Within LAK on r2SCAN geometries, Si-substituted In₂O₃ (Ia-3, 1.56% of In atoms replaced, dopant density 4.8×10²⁰ cm⁻³) (periodic array of neutral dopants, site beside 6 O, at the undoped r2SCAN lattice, site symmetry -3, no spin-orbit coupling) (remark: not checked against measurements; another form is close in energy, and other methods may prefer it) is found to have a Fermi energy referenced to the CBM (RBA, dopant-free host, same electron density) of 0.813 eV and a Fermi-level density of states N(EF) for the same number of electrons in rigid host bands of 1.1e+21 per eV per cm³.
substitutionally Cl-doped MgZnO₂ (Pmc21, 3.12% of O sites, 1.3×10²¹ cm⁻³) (ordered alloy, periodic array of neutral dopants, site beside 2 Mg and 2 Zn, at the undoped r2SCAN lattice, site symmetry m, no spin-orbit coupling) was studied in HSE06 on r2SCAN geometries (remark: not checked against measurements; another form is close in energy, and other methods may prefer it), where its EF − EC equals 1.119 eV.